First-principles data

| formula | symmetry | system | functional | remark | isotropic ⁵⁵Mn hyperfine coupling a [MHz] | axial ⁵⁵Mn hyperfine coupling b (A∥ = a + 2b) [MHz] |
|---|---|---|---|---|---|---|
| diamond cubic silicon | - | $\mathrm{Mn_{Si}}$, charge -2, spin 5/2, about Td symmetry, nucleus: Mn with 4 Si at 2.43 to 2.44 Å, part of the defect and with the most spin | r2SCAN on HSE06 geometries | transition-metal guests' couplings missed their lab check; the orbital term is left out, and may be large | 2.51 | 0.00 |
| bixbyite In2O3 | Ia-3 | Mn on In's site, charge 0, spin 2, on the In site with 6 O at a mean 2.19 Å, about C2 symmetry, nucleus: Mn with 6 O at 1.93 to 2.30 Å, part of the defect and with the most spin | PBEsol on HSE06 geometries | transition-metal guests' couplings missed their lab check; the orbital term is left out, and may be large | -61.0 | 21.8 |